r2SCAN+rVV10 run on a free-standing (001) film of 6 cation layers cut from tetragonal (P42/nmc) Hf0.5Zr0.5O2, indexed on a 3.6 × 3.6 × 5.2 Å cell, Hf and Zr in alternate planes, 1×2 cell, bare (remark: not checked against measurements; it may have no barrier to the lower form; only metastable) finished: σ_surf along the 5.06 Å cell vector (tension-positive convention) = 2.04 N/m, surface stress σs perpendicular to the 5.06 Å cell vector (negative if compressive) = 2.14 N/m, shear surface stress abs(f12) (axis 1 along the 5.06 Å lattice vector) = 5.99 N/m
r2SCAN+rVV10 run on a free-standing (100) film of 8 cation layers cut from polar orthorhombic (Pca21) ZrO2, polar axis c, with 2 × (O replaced by 2 F) on each face per 26 Å² cell (remark: not checked against measurements) finished: σ_surf along the 5.06 Å cell vector (tension-positive convention) = 0.34 N/m, surface stress σs perpendicular to the 5.06 Å cell vector (negative if compressive) = -0.52 N/m, shear surface stress abs(f12) (axis 1 along the 5.06 Å lattice vector) = 0.77 N/m